Computed values

When the (110) surface of BaMg10Al2 (Fmmm) is calculated with r²SCAN, the surface energy is 0.8 J/m².
When the (111̄) surface plane of In₂Li₂S₆Si (Cc) is calculated with r2SCAN+rVV10 (remark: may be polar), the surface energy is 0.6 J/m².
When the (130) surface plane of Ga₉Lu₃Pd₂ (Immm) is calculated with PBEsol, the surface energy is 1.2 J/m².
When the (021) surface of Sc2Pt3Si5 (Ibam) is calculated with r²SCAN, the surface energy is 1.3 J/m².
We ran r²SCAN on the (101̄2) surface plane of AlOTi₂ (P6₃/mmc) and found that its surface energy is 1.9 J/m².
When the (110) surface of Hf3Zr2Ge3 (Cmcm) is calculated with r²SCAN, the surface energy is 2.1 J/m².
We ran r²SCAN on the (001) surface plane of HfLu₄N₅ (I4/mmm) and found that its surface energy is 1.4 J/m².
When the (111) surface plane of GaZr (Cmcm) is calculated with r²SCAN, the surface energy is 1.7 J/m².